Simulation summary

Nb4InC2Sb (P-6m2) was studied in r2SCAN, where its electric field gradient (EFG) V_zz at antimony nuclei equals -16.0 ×10²¹ V/m², its EFG asymmetry parameter η at the Sb site equals 0.00, its size of the Sb NMR quadrupolar coupling C_Q equals 210 MHz and its highest-frequency Sb NQR line equals 63.1 MHz. Na3NpO4(OH)2·6H2O (C2/c) was studied in r2SCAN+rVV10, where its electric field gradient (EFG) V_zz at neptunium nuclei equals -71.2 ×10²¹ V/m² and its EFG asymmetry parameter η at the Np site equals 0.47.